crystal; system; functional; remark; result
missing oxygen atom near the interface of o-Hf0.5Zr0.5O2(100) on a-SiO2; 1.8 Å into the orthorhombic Hf0.5Zr0.5O2 from interface 1, total charge +2, reaction: H in the O vacancy + H on a nearby anion → the vacancy + H2; HSE06; "one path at one site in one model; the vacancy has moved by the end; may include a change elsewhere in the stack; the reactants have a lower arrangement; not checked against measurements"; reaction energy (final less initial state) -2.87 eV
ferroelectric orthorhombic hafnia; nearest-neighbor Al_Hf–Vac_O pair, charge +2, spin 1/2, on the O site with 4 Hf at a mean 2.18 Å, about C1 symmetry, nucleus: Hf with 7 O at 2.01 to 2.32 Å, 2.32 Å from the atom with the most spin; HSE06; the electron may be partly the host's own; "net spin on the atom (in its Voronoi cell) -0.006 electrons; net d spin on the atom (in its PAW sphere) -0.006 electrons"
amorphous Ga-Zn oxide (Ga:Zn = 2:1); "14 non-hydroxyl O atoms (those within 4 Å of the defect) at interstitial H (charge +1; as a hydroxyl; nearest metals Ga at 2.3 Å, Zn at 2.6 Å, Zn at 2.6 Å, Ga at 3.0 Å and Zn at 3.3 Å)"; r²SCAN; "not checked against measurements; a learned potential made the glass; without the cell's charged background, about 0.2 eV higher per unit of positive charge"; mean initial-state O 1s binding-energy shift (relative to the same atoms without the defect) 0.04 eV
HOCl + Ge(GeH3)4 → HCl + Ge(GeH3)3(OGeH3) (in water); undissociated species, c = 1 mol/L, pure H2O as implicit solvent only; ωB97M-V/C-PCM//B3LYP-D4; checked against only a few measurements; Gibbs energy of reaction at 25 °C -240.5 kJ/mol